First-principles data

r²SCAN with HSE06 band edges run on zircon-type O4SiZr, Zr-site Er, with the pure elements as reservoirs (remark: the guest's 4f shell is frozen; not checked against measurements) finished: energy of defect formation with the Fermi level at the gap centre = 0.52 eV, q minimizing the formation energy E_f(q) at EF = Eg/2 above the VBM = -1 e
rev-vdW-DF2 with HSE06 band edges run on rutile O2Sn (#136), Sn-site Ru, with the pure elements as reservoirs (remark: not checked against measurements) finished: energy of defect formation with the Fermi level at the gap centre = 2.08 eV, q minimizing the formation energy E_f(q) at EF = Eg/2 above the VBM = 1 e
r²SCAN with HSE06 band edges run on zinc blende AlP (#216), Al-site Ni, with the pure elements as reservoirs (remark: not checked against measurements) finished: energy of defect formation with the Fermi level at the gap centre = 2.46 eV, q minimizing the formation energy E_f(q) at EF = Eg/2 above the VBM = 0.00 e
rev-vdW-DF2 with HSE06 band edges run on 2H-MoS2 (P63/mmc), I on S's site, with the pure elements as reservoirs (remark: not converged with the cell's size; not checked against measurements) finished: energy of defect formation with the Fermi level at the gap centre = 2.18 eV, q minimizing the formation energy E_f(q) at EF = Eg/2 above the VBM = 1 e
HSE run on Ta3N5 (Cmcm), interstitial Ru, with the pure elements as reservoirs (remark: a lower state may be missing; a hybrid suits this metal reservoir poorly; not checked against measurements) finished: energy of defect formation with the Fermi level at the gap centre = 0.45 eV, q minimizing the formation energy E_f(q) at EF = Eg/2 above the VBM = 2 e, defect formation energy of the +4 charge state for EF at the valence band edge = -2.85 eV, defect formation energy of the +2 charge state for EF at the valence band edge = -1.83 eV, defect formation energy of the +1 charge state for EF at the valence band edge = -0.52 eV, defect formation energy of the 0 charge state for EF at the valence band edge = 1.50 eV
HSE run on wurtzite GaN, Ga-site Gd, with the pure elements as reservoirs (remark: the guest's 4f shell is frozen; not checked against measurements) finished: energy of defect formation with the Fermi level at the gap centre = -0.40 eV, q minimizing the formation energy E_f(q) at EF = Eg/2 above the VBM = 0.00 e, defect formation energy of the 0 charge state for EF at the valence band edge = -0.40 eV
r²SCAN with HSE06 band edges run on GeSi3 (P-4m2), Re on Si's site, an ordered alloy, on the 1c site with 4 Si neighbours at a mean 2.36 Å, with the pure elements as reservoirs (remark: not checked against measurements) finished: energy of defect formation with the Fermi level at the gap centre = 2.55 eV, q minimizing the formation energy E_f(q) at EF = Eg/2 above the VBM = -1 e
rev-vdW-DF2 with HSE06 band edges run on rutile GeO2, Ge-site B, with the pure elements as reservoirs (remark: not checked against measurements) finished: energy of defect formation with the Fermi level at the gap centre = 1.51 eV, q minimizing the formation energy E_f(q) at EF = Eg/2 above the VBM = -1 e